[r2SCAN+rVV10] YBi2I3 in P31m: magnetic moment = 0.00 μB per atom